DFT results

compound & symmetry & functional & result \\
\hline
PtBiSb & Pca21 & r²SCAN+rVV10 & average volume per atom 24.1 Å³ per atom \\
Cs2NaCuCl4 & Fddd & DFT (PBE) & net spin moment 0.00 Bohr magnetons per atom \\